First-principles data

Q: What does DFT (r2SCAN) give for the V-Pd compound V8Pd (#139) (at 1.5 GPa)?
A: The density of states within about 0.2 eV of the Fermi level is 0.997 states/eV per atom.

Q: What does hybrid DFT (HSE06) give for Mg3Pd4In2 (P-3m1)?
A: The density of states within about 0.2 eV of the Fermi level is 0.293 states/eV per atom.

Task: estimate the DFT-PBEsol result for the Ir-Al compound IrAl3 (#13).
Answer: density of states within about 0.2 eV of the Fermi level 0.286 states/eV per atom

Q: What does DFT-PBEsol give for the Ti-Zr compound TiZr3 (#25)?
A: The density of states within about 0.2 eV of the Fermi level is 1.154 states/eV per atom, the Drude plasma energy (mean over directions) is 3.698 eV and the resistivity times mean free path, ρλ (mean over directions) is 14.05 10⁻¹⁶ Ω m².

Task: estimate the DFT-PBEsol result for the V-Fe-Rh compound VFe2Rh (#139) (remark: doubtful).
Answer: density of states within about 0.2 eV of the Fermi level 1.216 states/eV per atom, mean Fermi velocity 2.739 10⁵ m/s, spin polarisation near the Fermi level -11.03 %, shear modulus (Hill average) 112.9 GPa, Young's modulus (Hill average) 283.4 GPa and elastic constant C11 306.1 GPa

Q: What does DFT-PBEsol give for the Zr-Nb compound Zr2Nb (#139) (same cell size and shape as Ta2Nb)?
A: The density of states within about 0.2 eV of the Fermi level is 1.464 states/eV per atom, the mean Fermi velocity is 4.150 10⁵ m/s, the Drude plasma energy (mean over directions) is 7.169 eV, the Drude plasma energy (in the basal plane) is 7.621 eV, the Drude plasma energy (along c) is 6.168 eV and the resistivity times mean free path, ρλ (mean over directions) is 4.842 10⁻¹⁶ Ω m².

Q: What does BLYP give for the Ir-Ni-Cu compound IrNiCu2 (#25)?
A: The density of states within about 0.2 eV of the Fermi level is 1.315 states/eV per atom and the mean Fermi velocity is 2.212 10⁵ m/s.

Task: estimate the hybrid DFT (HSE06) result for the La-Ni-Cu compound LaNiCu2 (#160).
Answer: density of states within about 0.2 eV of the Fermi level 0.398 states/eV per atom and mean Fermi velocity 4.772 10⁵ m/s

Task: estimate the DFT (r2SCAN) result for Ge4Si3C (#6) (-3.6% isotropic strain within the (100) plane).
Answer: density of states within about 0.2 eV of the Fermi level 0.136 states/eV per atom, energy relative to the unstrained cell 34.06 meV/atom and mean in-plane stress, positive in tension -8.385 GPa

Q: What does hybrid DFT (HSE06) give for Pt6CdAg3 (Pm)?
A: The density of states within about 0.2 eV of the Fermi level is 0.415 states/eV per atom.

Q: What does optPBE-vdW give for NbZrAg (I4mm)?
A: The density of states within about 0.2 eV of the Fermi level is 0.891 states/eV per atom and the mean Fermi velocity is 3.467 10⁵ m/s.

Task: estimate the DFT-PBEsol result for the Ag-Bi compound Ag3Bi (#59).
Answer: density of states within about 0.2 eV of the Fermi level 0.338 states/eV per atom

Task: estimate the vdW-DF-C09 result for CaAuZn2Sn (I4mm) (remark: doubtful: it relaxed to a cell whose proportions differ from the given one's by over 8%).
Answer: density of states within about 0.2 eV of the Fermi level 0.428 states/eV per atom

Q: What does HISS give for calcium copper germanide (CaCu2Ge2) (#139)?
A: The density of states within about 0.2 eV of the Fermi level is 0.244 states/eV per atom.

Task: estimate the BEEF-vdW result for the Ta-Mn-Ru compound TaMn4Ru (#216) (+1% isotropic strain within the (111) plane).
Answer: density of states within about 0.2 eV of the Fermi level 1.068 states/eV per atom, energy relative to the unstrained cell 3.518 meV/atom and mean in-plane stress, positive in tension 4.644 GPa

Task: estimate the vdW-DF3-opt2 result for the Ag-Zn compound Ag3Zn (#139).
Answer: density of states within about 0.2 eV of the Fermi level 0.275 states/eV per atom and mean Fermi velocity 13.24 10⁵ m/s

Task: estimate the rVV10 result for CrPd3 (Pm-3m) (on the lattice of CrRh3).
Answer: density of states within about 0.2 eV of the Fermi level 1.199 states/eV per atom, mean Fermi velocity 2.572 10⁵ m/s, spin polarisation near the Fermi level 59.12 % and largest spin moment on one atom 2.622 μB

Q: What does DFT (LDA) give for titanium zinc silicide (Ti2ZnSi) (#123)?
A: The density of states within about 0.2 eV of the Fermi level is 0.659 states/eV per atom and the mean Fermi velocity is 3.705 10⁵ m/s.

Task: estimate the LAK result for TiWCN (#31).
Answer: density of states within about 0.2 eV of the Fermi level 0.743 states/eV per atom

Task: estimate the DFT-PBEsol result for NiCo2SiGe (P-6m2).
Answer: density of states within about 0.2 eV of the Fermi level 0.898 states/eV per atom, shear modulus (Hill average) 81.25 GPa, Young's modulus (Hill average) 215.3 GPa, elastic constant C11 315.5 GPa, elastic constant C12 202.2 GPa and elastic constant C13 112.6 GPa

Task: estimate the DFT (LDA) result for the Pt-Pd compound Pt5Pd (#123).
Answer: density of states within about 0.2 eV of the Fermi level 1.825 states/eV per atom

Q: What does SOGGA give for As3BN4 (#215)?
A: The density of states within about 0.2 eV of the Fermi level is 0.533 states/eV per atom.

Q: What does DFT (LDA) give for the Ru-Cu-Ni-Al compound RuCuNiAl3 (#156)?
A: The density of states within about 0.2 eV of the Fermi level is 0.497 states/eV per atom.

Task: estimate the DFT-PBEsol result for the Au-Ag-Sn compound Au4AgSn3 (#25) (uniaxial strain ∥ [001]: +2%).
Answer: density of states within about 0.2 eV of the Fermi level 0.383 states/eV per atom

Q: What does AM05 give for the Hf-Ti-In compound HfTi2In3 (#164)?
A: The density of states within about 0.2 eV of the Fermi level is 0.931 states/eV per atom.

Q: What does optB86b-vdW give for ZrTiTa2Mo6 (Amm2) (-1.5% biaxial strain in the (001) plane)?
A: The density of states within about 0.2 eV of the Fermi level is 0.845 states/eV per atom.

Q: What does optB86b-vdW give for the Sc-Ni-Pb compound ScNi4Pb (#65) (same cell size and shape as ScNi4Ga)?
A: The density of states within about 0.2 eV of the Fermi level is 0.747 states/eV per atom.

Task: estimate the PBEsol+SOC result for TiTaNb (P3m1).
Answer: density of states within about 0.2 eV of the Fermi level 1.470 states/eV per atom and mean Fermi velocity 2.773 10⁵ m/s

Q: What does DFT (LDA) give for zinc antimonide (Zn7Sb) (#187) (remark: doubtful)?
A: The density of states within about 0.2 eV of the Fermi level is 0.376 states/eV per atom.

Q: What does LAK give for NbPd4 (I4/m) (-1.5% biaxial strain in the (001) plane, other dimensions held)?
A: The density of states within about 0.2 eV of the Fermi level is 0.661 states/eV per atom.

Task: estimate the vdW-DF2 result for the Zr-Ir-Ga compound ZrIr2Ga (#123).
Answer: density of states within about 0.2 eV of the Fermi level 0.390 states/eV per atom

Q: What does AM05 give for zirconium tantalum silicide (Zr3TaSi4) (#6)?
A: The density of states within about 0.2 eV of the Fermi level is 0.406 states/eV per atom.